Calculated properties

Compound, Symmetry, Case, Theory, E_f [eV]
InAlS3, P63/mmc, "neutral S vacancy (4-fold site), 30-atom cell, from the pure elements", PBEsol, 1.87
SiGeO4, Cmmm, "neutral Ge vacancy, 24-atom cell, from the pure elements", MACE-MPA-0+D3(BJ) (machine-learned potential), 10.62